Al<sub>3</sub>Ca<sub>2</sub>Zn (Cm) was studied in r²SCAN, where its Drude plasma energy ħΩ_p equals 3.69 eV, its rms band velocity at the Fermi level equals 5.56 ×10⁵ m/s, its ρλ equals 21.7 ×10⁻¹⁶ Ω m², its smallest principal plasma frequency equals 3.27 eV, its maximum Drude plasma frequency equals 4.24 eV and its product of resistivity and electron mean free path along the most favourable axis equals 18.2 ×10⁻¹⁶ Ω m².